DFT results

Within r²SCAN, the complex formed by lithium incorporated on the gallium sublattice and the oxygen vacancy in beta-gallium(III) oxide (C2/m) (4 O around the Ga site (mean 1.84 Å) and 3 Ga around the O site (mean 1.91 Å), M = 1 μ_B for charge +1, 0 μ_B for charge 0) (remark: from an extrapolated curve; such barriers missed their lab check, and real ones can be far lower) is found to have a Marcus electron-capture barrier, q = +1 of 0.92 eV. Manganese incorporated on the titanium sublattice in tetragonal STO (N↑ − N↓ equivalent to 3 μB at q = 0 and 4 μB at q = -1) was studied in HSE06 (remark: the carrier changes its orbital on the way; depends on the cell's size; may include a distortion of the host itself; such barriers missed their lab check, and real ones can be far lower), where its Marcus electron-capture barrier, q = 0 equals 0.00 eV, its classical activation energy for hole capture at charge -1, from the CC diagram equals 0.16 eV and its Marcus barrier for valence-band hole capture by the -1 charge state equals 0.10 eV. Within DD-r2SCAN, the complex formed by silicon incorporated on the aluminum sublattice and the nitrogen vacancy in aluminum nitride (N↑ − N↓ equivalent to 0 μB at q = +2 and 1 μB at q = +1) (remark: the pair isn't bound at some charges; such barriers missed their lab check, and real ones can be far lower) is found to have a Marcus electron-capture barrier, q = +2 of 1.11 eV and a Marcus barrier for valence-band hole capture by the +1 charge state of 1.87 eV. Within r²SCAN, a vacancy of In next to interstitial H in InGaZnO4 (P2/m) (with its cations ordered, on the In site with 6 O neighbours at a mean 2.19 Å, net spin 1 μB at charge +1 and 0 μB at charge 0) (remark: one charge is never the lowest (negative U); the spin is unsure; from an extrapolated curve; such barriers missed their lab check, and real ones can be far lower) is found to have a Marcus electron-capture barrier, q = +1 of 0.00 eV, a classical activation energy for hole capture at charge 0, from the CC diagram of 0.11 eV and a Marcus barrier for valence-band hole capture by the 0 charge state of 0.12 eV. B on C's site next to Mg on Si's site in 4H-SiC (P63mc) (on the quasi-cubic site of C and the quasi-cubic site of Si, net spin 1 μB at charge +2 and 2 μB at charge +1) was studied in HSE06 (remark: it has rearranged away from the named sites; one charge is never the lowest (negative U); the same atoms are lower as another defect; such barriers missed their lab check, and real ones can be far lower), where its Marcus electron-capture barrier, q = +2 equals 0.74 eV and its Marcus barrier for valence-band hole capture by the +1 charge state equals 0.61 eV. Within r²SCAN, Zn on In's site in bixbyite In2O3 (Ia-3) (on the In site with 6 O neighbours at a mean 2.19 Å, net spin 1 μB at charge 0 and 0 μB at charge -1, in a metastable form at charge 0) (remark: the same atoms are lower as another defect; from an extrapolated curve; such barriers missed their lab check, and real ones can be far lower) is found to have a Marcus electron-capture barrier, q = 0 of 0.25 eV. Within DD-r2SCAN, the complex formed by a substitutional bismuth impurity and a substitutional sulfur impurity in silicon (N↑ − N↓ equivalent to 0 μB at q = +1 and 1 μB at q = 0) (remark: it has rearranged away from the named sites; such barriers missed their lab check, and real ones can be far lower) is found to have a Marcus electron-capture barrier, q = +1 of 0.12 eV. Within r²SCAN, chromium incorporated on the indium sublattice in indium phosphide (N↑ − N↓ equivalent to 2 μB at q = +1 and 3 μB at q = 0) (remark: may be a broken-symmetry spin state; such barriers missed their lab check, and real ones can be far lower) is found to have a Marcus electron-capture barrier, q = +1 of 0.40 eV, a classical activation energy for hole capture at charge 0, from the CC diagram of 0.03 eV and a Marcus barrier for valence-band hole capture by the 0 charge state of 0.02 eV. Bi on Ti's site in anatase TiO2 (I41/amd) (net spin 1 μB at charge 0 and 0 μB at charge -1) was studied in r²SCAN (remark: one charge is never the lowest (negative U); such barriers missed their lab check, and real ones can be far lower), where its Marcus electron-capture barrier, q = 0 equals 0.00 eV. Within HSE06, Sn on Si's site next to a vacancy of Si in α-quartz SiO2 (P3221) (net spin 1 μB at charge -1 and 0 μB at charge -2, in a metastable form at charge -2) (remark: the same atoms are lower as another defect; it has rearranged away from the named sites; other motions may carry the capture; one vibration describes it poorly; such barriers missed their lab check, and real ones can be far lower) is found to have a Marcus barrier for valence-band hole capture by the -2 charge state of 0.57 eV. Carbon incorporated on the oxygen sublattice in A-type lanthana (net magnetization 1 μB (q = +3), 2 μB (q = +2), metastable geometry for q = +2) was studied in HISS (remark: one charge is never the lowest (negative U); a lower electronic state was found; the carrier changes its orbital on the way; the host also self-traps holes; such barriers missed their lab check, and real ones can be far lower), where its Marcus barrier for valence-band hole capture by the +2 charge state equals 2.41 eV. Within HISS, a substitutional silver impurity in cubic diamond (carbon) (N↑ − N↓ equivalent to 1 μB at q = +2 and 2 μB at q = +1) (remark: the spin is unsure; the carrier changes its orbital on the way; such barriers missed their lab check, and real ones can be far lower) is found to have a Marcus barrier for valence-band hole capture by the +1 charge state of 0.10 eV. Within HSE06, Mg on Si's site next to Si on N's site in β-Si3N4 (P63/m) (on the N site with 3 Si neighbours at a mean 1.74 Å, net spin 0 μB at charge +3 and 1 μB at charge +2) (remark: it has rearranged away from the named sites; one vibration describes it poorly; such barriers missed their lab check, and real ones can be far lower) is found to have a Marcus electron-capture barrier, q = +3 of 1.25 eV, a classical activation energy for hole capture at charge +2, from the CC diagram of 1.19 eV and a Marcus barrier for valence-band hole capture by the +2 charge state of 0.48 eV. The complex formed by silicon incorporated on the hafnium sublattice and the oxygen vacancy in m-hafnia (on O bonded to 3 Hf at 2.08 Å on average, magnetization 0 μB per cell at charge -2 and 1 μB per cell at charge -3, not the lowest-energy form at charge -2) was studied in r²SCAN (remark: it has rearranged away from the named sites; one charge is never the lowest (negative U); the host also self-traps holes; from an extrapolated curve; such barriers missed their lab check, and real ones can be far lower), where its Marcus barrier for valence-band hole capture by the -3 charge state equals 1.54 eV. Within DD-r2SCAN, the tellurium vacancy in zinc telluride (N↑ − N↓ equivalent to 1 μB at q = +1 and 0 μB at q = 0) (remark: one charge is never the lowest (negative U); one vibration describes it poorly; other motions may carry the capture; from an extrapolated curve; such barriers missed their lab check, and real ones can be far lower) is found to have a Marcus electron-capture barrier, q = +1 of 0.11 eV. Within HISS, manganese incorporated on the zirconium sublattice in monoclinic zirconium dioxide (N↑ − N↓ equivalent to 4 μB at q = -1 and 5 μB at q = -2) (remark: the host also self-traps holes; such barriers missed their lab check, and real ones can be far lower) is found to have a Marcus barrier for valence-band hole capture by the -2 charge state of 0.29 eV. Within DD-r2SCAN, interstitial H in BN (F-43m) (net spin 0 μB at charge +1 and 1 μB at charge 0) (remark: such barriers missed their lab check, and real ones can be far lower) is found to have a Marcus electron-capture barrier, q = +1 of 0.55 eV. Within HSE06, the complex formed by iron incorporated on the gallium sublattice and the hydrogen interstitial in gallium nitride (net magnetization 5 μB (q = +1), 4 μB (q = 0), metastable geometry for q = 0) (remark: a lower electronic state was found; such barriers missed their lab check, and real ones can be far lower) is found to have a Marcus electron-capture barrier, q = +1 of 0.22 eV, a classical activation energy for hole capture at charge 0, from the CC diagram of 0.45 eV and a Marcus barrier for valence-band hole capture by the 0 charge state of 0.14 eV. Within HISS, rhenium incorporated on the tungsten sublattice in 2H-tungsten diselenide (N↑ − N↓ equivalent to 0 μB at q = +1 and 1 μB at q = 0) (remark: the carrier changes its orbital on the way; such barriers missed their lab check, and real ones can be far lower) is found to have a Marcus electron-capture barrier, q = +1 of 0.05 eV, a classical activation energy for hole capture at charge 0, from the CC diagram of 0.42 eV and a Marcus barrier for valence-band hole capture by the 0 charge state of 0.45 eV. Within DD-r2SCAN, nitrogen incorporated on the oxygen sublattice in cuprite copper(I) oxide (N↑ − N↓ equivalent to 1 μB at q = 0 and 0 μB at q = -1) (remark: such barriers missed their lab check, and real ones can be far lower) is found to have a Marcus barrier for valence-band hole capture by the -1 charge state of 1.46 eV. Iron incorporated on the aluminum sublattice in rhombohedral perovskite LAO (N↑ − N↓ equivalent to 5 μB at q = 0 and 4 μB at q = -1) was studied in HISS (remark: such barriers missed their lab check, and real ones can be far lower), where its Marcus electron-capture barrier, q = 0 equals 0.26 eV, its classical activation energy for hole capture at charge -1, from the CC diagram equals 1.97 eV and its Marcus barrier for valence-band hole capture by the -1 charge state equals 1.94 eV. Within r²SCAN, Pb on Zn's site in zinc-blende ZnSe (F-43m) (net spin 1 μB at charge +1 and 0 μB at charge 0) (remark: such barriers missed their lab check, and real ones can be far lower) is found to have a Marcus electron-capture barrier, q = +1 of 1.00 eV, a classical activation energy for hole capture at charge 0, from the CC diagram of 0.11 eV and a Marcus barrier for valence-band hole capture by the 0 charge state of 0.08 eV. The complex formed by gallium incorporated on the silicon sublattice and the germanium vacancy in zinc-blende SiGe (ordered alloy, total magnetic moment 1 μB for q = 0 and 2 μB for q = -1) was studied in HSE06 (remark: the same atoms are lower as another defect; the spin is unsure; the carrier changes its orbital on the way; such barriers missed their lab check, and real ones can be far lower), where its Marcus electron-capture barrier, q = 0 equals 0.35 eV and its Marcus barrier for valence-band hole capture by the -1 charge state equals 0.09 eV. Within DD-r2SCAN, lead incorporated on the magnesium sublattice in magnesium oxide (N↑ − N↓ equivalent to 0 μB at q = +2 and 1 μB at q = +1) (remark: such barriers missed their lab check, and real ones can be far lower) is found to have a Marcus electron-capture barrier, q = +2 of 1.35 eV, a classical activation energy for hole capture at charge +1, from the CC diagram of 1.35 eV and a Marcus barrier for valence-band hole capture by the +1 charge state of 1.01 eV. Germanium incorporated on the aluminum sublattice in aluminum arsenide (N↑ − N↓ equivalent to 0 μB at q = +1 and 1 μB at q = 0) was studied in DD-r2SCAN (remark: such barriers missed their lab check, and real ones can be far lower), where its Marcus electron-capture barrier, q = +1 equals 0.03 eV. Te on O's site in α-Al2O3 (R-3c) (net spin 1 μB at charge +3 and 0 μB at charge +2, in a metastable form at charge +2) was studied in DD-r2SCAN (remark: one charge is never the lowest (negative U); such barriers missed their lab check, and real ones can be far lower), where its Marcus electron-capture barrier, q = +3 equals 2.23 eV and its Marcus barrier for valence-band hole capture by the +2 charge state equals 1.39 eV. Within DD-r2SCAN, Ge on Zn's site in zinc-blende ZnS (F-43m) (net spin 1 μB at charge +1 and 0 μB at charge 0) (remark: such barriers missed their lab check, and real ones can be far lower) is found to have a Marcus electron-capture barrier, q = +1 of 0.68 eV, a classical activation energy for hole capture at charge 0, from the CC diagram of 1.11 eV and a Marcus barrier for valence-band hole capture by the 0 charge state of 0.64 eV. Within HISS, the complex formed by magnesium incorporated on the hafnium sublattice and the hydrogen interstitial in HZO (Pc) (N↑ − N↓ equivalent to 0 μB at q = +1 and 1 μB at q = 0) (remark: one charge is never the lowest (negative U); one vibration describes it poorly; the host also self-traps holes; from an extrapolated curve; such barriers missed their lab check, and real ones can be far lower) is found to have a Marcus barrier for valence-band hole capture by the 0 charge state of 0.28 eV. Within HSE06, copper incorporated on the tin sublattice in rutile tin dioxide (P4₂/mnm) (N↑ − N↓ equivalent to 3 μB at q = 0 and 2 μB at q = -1) (remark: the spin is unsure; from an extrapolated curve; such barriers missed their lab check, and real ones can be far lower) is found to have a Marcus electron-capture barrier, q = 0 of 0.30 eV, a classical activation energy for hole capture at charge -1, from the CC diagram of 0.01 eV and a Marcus barrier for valence-band hole capture by the -1 charge state of 0.01 eV. Hafnium incorporated on the gallium sublattice in gallium phosphide (N↑ − N↓ equivalent to 0 μB at q = +1 and 1 μB at q = 0) was studied in HSE06 (remark: such barriers missed their lab check, and real ones can be far lower), where its Marcus electron-capture barrier, q = +1 equals 1.04 eV. Antimony incorporated on the yttrium sublattice in cubic yttria (on Y bonded to 6 O at 2.28 Å on average, magnetization 0 μB per cell at charge 0 and 1 μB per cell at charge -1, not the lowest-energy form at charge -1) was studied in DD-r2SCAN (remark: one charge is never the lowest (negative U); the carrier changes its orbital on the way; the host also self-traps holes; from an extrapolated curve; such barriers missed their lab check, and real ones can be far lower), where its Marcus barrier for valence-band hole capture by the -1 charge state equals 1.48 eV. Osmium incorporated on the gallium sublattice in gallium arsenide (N↑ − N↓ equivalent to 0 μB at q = +1 and 1 μB at q = 0) was studied in DD-r2SCAN (remark: such barriers missed their lab check, and real ones can be far lower), where its Marcus electron-capture barrier, q = +1 equals 0.33 eV, its classical activation energy for hole capture at charge 0, from the CC diagram equals 0.75 eV and its Marcus barrier for valence-band hole capture by the 0 charge state equals 0.62 eV.